First-principles data

[r2SCAN meta-GGA] C40 TaSi2(10-10) slab (space group #181): WF = 4.02 eV; vs experimental value: TaSi2 (P6222): work function 4.71 eV (298 K)
[r²SCAN+rVV10] In2Hg2Te(01-18) slab (space group #166): WF = 4.02 eV
[r2SCAN meta-GGA] AlIr3Y3(011) slab (space group #63): WF = 3.18 eV
[r2SCAN meta-GGA] Pb2Zr6O(101) slab (space group #128): WF = 4.08 eV
[r2SCAN meta-GGA] Sr8Fe3N8 (space group C2/m), (010) surface: WF = 2.57 eV
[r2SCAN meta-GGA] Ta2KTe4(40-1) slab (space group #12): WF = 3.75 eV
[DFT (PBEsol)] B32 InLi(110) slab: WF = 4.08 eV
[r2SCAN meta-GGA] ZnCuS2(110) slab (space group #122): WF = 6.05 eV
[r2SCAN meta-GGA] BaPdAs2 (space group Cmcm), (150) surface: WF = 3.59 eV
[r2SCAN meta-GGA] GaHf2C(10-10) slab (space group #194): WF = 3.78 eV
[DFT-LDA] Ti3Ge(100) slab (space group #82): WF = 4.09 eV
[r2SCAN meta-GGA] GaTi6N3 (space group P21/m), (30-1) surface: WF = 4.13 eV
[r2SCAN meta-GGA] Ti2ZrGe(110) slab (space group #86): WF = 3.55 eV
[r2SCAN meta-GGA] Ni5Fe7(041) slab (space group #65): WF = 4.59 eV
[r2SCAN meta-GGA] Sn2CuNiLa(100) slab (space group #129), without spin polarization: WF = 4.10 eV
[r²SCAN+rVV10] MoTa6(112) slab (space group #12): WF = 4.90 eV